First-principles data

wurtzite GaN, complex of an interstitial hydrogen atom and manganese on the gallium site, charge 0, spin 5/2, about C3v symmetry, nucleus: Ga with 4 N at 1.93 to 1.95 Å, 3.85 Å from the atom with the most spin, mean of 3 alike; hybrid DFT (HSE06); quadrupole coupling eQVzz/h of ⁶⁹Ga 11.6 MHz; field-gradient asymmetry η 0.12; net spin on the atom (in its Voronoi cell) 0.000 electrons